Calculated properties

- Mg₆PSe₅ (Cm, No. 8), close pair: r2SCAN closest separation of the P atom pair 2.348 Å
- NbVMn₂ (P4/mmm, No. 123), Mg(Mn), 12.5% Mg: r2SCAN a 2.984 Å, c 6.001 Å, average nearest-neighbor distance at the 14-coordinate dopant site 2.797 Å, atomic volume change ΔΩ/Ω0 3.150 %
- Fe₆Ga (C2/m, No. 12): vdW-DF2 total magnetic moment per atom 1.82 μ_B/atom
- CaYPd6 (P4/mmm), La substituting for Ca, 1 in 4: mBEEF density of states within about 0.4 eV of the Fermi energy 0.671 states/eV per atom
- Ba3InS4Cl (I4/mcm), neutral S vacancy, 36-atom cell: PBEsol+D3 calculated widest band gap in the vicinity of the Fermi level 2.051 eV, calculated HOMO-LUMO gap 2.051 eV
- As₂Te₃ (arsenic tritelluride) (P-1, No. 2), P(As), 1 in 14: rVV10 energy of substitution 0.42 eV
- SrLa₄Ag₅(110) surface (P4/mmm, No. 123), 8.0 Å film: HISS calculated energy gap 0.00 eV
- In₄GaAlN₆ (R3, No. 146), Ge(In) (site 2 of 2), 1 in 8: HSE06 (remark: doubtful: it includes the strain energy of another functional's geometry) energy of substitution 0.96 eV
- SiTe₂ (silicon ditelluride), Sn(Si) in a sheet, 1 in 8: r2SCAN (remark: doubtful) ionization potential 5.42 eV
- Ti₅In₂ (C2/m, No. 12), Ga(In), 1 in 8: LDA (remark: doubtful: it includes the strain energy of another functional's geometry) energy of substitution -0.60 eV
- Mn₂Ga₂Se₅, Si(Ga) in a sheet, 12.5% Si: HSE06 (remark: not the ground state) density of states within about 0.4 eV of the Fermi energy 0.099 states/eV per atom, spin polarization near the Fermi level -20.61 %, M_tot per cell 39.68 μ_B, maximum site-projected spin moment 4.619 μ_B
- hcp Hf (P63/mmc), (0001) surface, 10.0 Å film: LDA WF 4.59 eV [experimental value: Hf (P63/mmc): work function = 3.53 eV (Richardson plot, bulk metal, thermionic emission)]
- La₃NbO₇ (C222₁, No. 20), W(Nb), 1 in 4: HSE06 calculated widest band gap in the vicinity of the Fermi level 2.907 eV, calculated HOMO-LUMO gap 1.398 eV, M_tot per cell 1 μ_B, maximum site-projected spin moment 0.507 μ_B [experimental value: undoped La3NbO7 (phase not stated): band gap = 3.9 eV (powder)]
- Al₃B₅N₅P₃ (Cm, No. 8): LDA CBM effective mass 0.94 mₑ
- RhCo2Ni (P3m1): r2SCAN calculated energy gap 0.00 eV
- BeZn₂S₃(010) surface (Imm2, No. 44), 16.5 Å film: HSE06 electron affinity 2.67 eV
- Ag7In3 (C2/m), (100) surface, 14.6 Å film: r²SCAN+D3(BJ)-ATM specific surface energy 1.01 J/m2
- NaH4O2I (P-1), Cl substituting for I, 1 in 6: PET-OMat-S (machine-learned potential) energy of substitution -0.88 eV
- La₂Rh₃CuGa₄ (P-4m2, No. 115), Pt(Rh) (4-fold site), 16.7% Pt: r²SCAN+SOC density of states within about 0.4 eV of the Fermi energy 0.662 states/eV per atom
- Mo₂InGaO₈ (C2, No. 5): SCAN+rVV10 total magnetic moment per atom 0.17 μ_B/atom
- YAgS2 (C2), (100) surface, 6.6 Å film: r²SCAN+D3(BJ)-ATM specific surface energy 0.71 J/m2
- SrCaSi4 (I-4m2), (100) surface, 10.8 Å film: MACE-MPA-0 (machine-learned potential) specific surface energy 0.74 J/m2
- CoBr2 (P-3m1), sheet, 4 layers: rVV10 maximum site-projected spin moment 2.494 μ_B
- CuInSn2 (P4/mmm), (110) surface, 6.8 Å film: r2SCAN WF 4.28 eV
- ScMnNi4 (F-43m): HSE06 density of states within about 0.4 eV of the Fermi energy 0.450 states/eV per atom, spin polarization near the Fermi level -43.22 %, maximum site-projected spin moment 4.337 μ_B
- Cd₃Hg₅Se₈ (Pm, No. 6), In(Cd) (site 1 of 3), 1 in 6: AM05 (remark: doubtful: it includes the strain energy of another functional's geometry) energy of substitution 0.32 eV
- Ba₂PtPd (P2₁/m, No. 11): HSE06 (remark: doubtful: it includes the strain energy of another functional's geometry) ΔHf -0.76 eV/atom
- InAlPSb(11-20) surface (P3m1, No. 156), 10.6 Å film: HSE06 electron affinity 3.74 eV
- NaMnCl₃ (sodium manganese trichloride) (R-3, No. 148), (10-11) surface, 16.2 Å film: HSE06 ionization potential 6.97 eV
- La₂Y₃PdPt (P-1, No. 2): PBEsol density of states within about 0.4 eV of the Fermi energy 1.143 states/eV per atom, ΔH_mix relative to La₂Y₃Pt₂ (C2/m) and La₂Y₃Pd₂ (C2/m) -0.654 meV per atom
- YZnSn (P6₃/mmc, No. 194), Bi(Sn), 1 in 12: r²SCAN+SOC energy of substitution 0.56 eV
- Ga₆PAs₂Sb₃ (Cm, No. 8), P(Ga)⁰ (next to 2 As and 2 Sb), 36-atom cell, from the pure elements: optB88-vdW (remark: doubtful: it includes the strain energy of another functional's geometry) E_form 1.91 eV